Simulation summary

C3H9ISn (space group #11), pressurized to 1.5 GPa
functional: HSE06+D3(BJ)
theoretical minimum direct band gap: 4.851 eV

intermetallic Co3Cu7 (space group #8)
functional: r²SCAN
remark: doubtful: it includes the strain energy of another functional's geometry
E_form: 0.1 eV atom⁻¹

LuVPO (space group Pmma), +2% biaxial strain in the (100) plane, other dimensions held
functional: HSEsol
largest local spin magnetic moment μ_spin: 2.137 Bohr magnetons
strain-induced change in total energy: 11.66 meV per atom
average of the two in-plane principal stresses (tension taken as positive): 5.312 GPa

ordered Mg0.5Cd0.5Se (space group #38)
functional: PET-MAD-S 1.6 (machine-learned potential)
V/N: 29 A^3/atom

cesium magnesium cadmium arsenide CsMg2Cd2As3 (space group #47)
functional: PET-MAD-S 1.6+D3(BJ) (machine-learned potential)
remark: without LO-TO splitting
highest Γ-point phonon frequency: 273 cm⁻¹

BaSbH (space group #1), +3% isotropic strain within the (010) plane
functional: HSE06
theoretical minimum direct band gap: 1.010 eV

intermetallic Mn2Mo2Cr3Ru (space group #47)
functional: BEEF-vdW
remark: doubtful
net magnetic moment μ: 0.4 μB per atom

Pd2AgSn (space group P4/mmm)
functional: PBEsol
crystal density: 11.15 g/cc
mean nearest-neighbor separation: 2.809 Å
lattice constant a: 4.166 Å
cell parameter along the c axis: 3.769 Å
average nearest-neighbor distance at the 12-coordinate Ag site: 2.855 Å

TiVCSi (space group #164), ε_[0001] = -0.8%, uniaxial
functional: HSE06
V/N: 12 A^3/atom

GaB3N4 (space group #44)
functional: r²SCAN+D4
remark: doubtful
hole effective mass mh* harmonically averaged over directions: 0.737 mₑ

intermetallic In2ScPd3 (space group #123)
functional: r²SCAN
electronic density of states near the Fermi level (within about 0.2 eV): 0.414 states/eV per atom
G_Hill: 41.53 GPa
polycrystalline Young's modulus (Hill): 112.4 GPa
C11: 160.2 GPa
C12: 115.1 GPa
C13: 108.6 GPa

Hf8NiPd (space group P4/mmm)
functional: r²SCAN
lattice constant a: 3.175 Å
cell parameter along the c axis: 19.89 Å
crystal density: 13.19 g/cc
mean nearest-neighbor separation: 2.923 Å
minimum first-shell coordination distance d_min of Hf: 2.755 Å
longest Hf–X distance (X = first-shell neighbor): 3.586 Å

intermetallic Mn4PtPdNi2 (space group #65), pressurized to 10 GPa
functional: PBEsol+DMFT
maximum dynamically screened moment of a d shell in the paramagnetic state: 2.856 Bohr magnetons
maximum equal-time d-shell moment: 3.209 Bohr magnetons

ordered In0.75Al0.25P0.75As0.25 (space group #156), -1.5% isotropic strain within the (0001) plane
functional: HSE06
V/N: 24 A^3/atom

ordered Cd0.4Hg0.6S0.4Te0.6 (space group #8)
functional: PET-OMAD-S+D3(BJ) (machine-learned potential)
V/N: 29 A^3/atom

intermetallic Fe2CoPd9 (space group #123)
functional: optPBE-vdW
net magnetic moment μ: 1.0 μB per atom